{"compound": "CoCuAl2", "space_group": "P4/mmm", "method": "DFT (PBEsol)", "heat of formation [eV/atom]": -0.41}
{"compound": "CoNi4Al5", "space_group": "P4/mmm", "system": "-0.5% uniaxial strain along [100]", "method": "DFT (PBEsol)", "calculated electronic band gap [eV]": 0.00}
{"compound": "ZrSiN2O", "space_group": "Cc", "method": "DFT (PBE)", "remark": "doubtful", "harmonic average of the effective mass of holes over crystal directions [m_0]": 2.001}
{"compound": "GaN", "system": "+1.6% biaxial strain in the (10-10) plane", "method": "Tersoff (force field)", "lowest q = 0 optical phonon frequency ν_opt (minus sign if imaginary) [1/cm]": 154.4}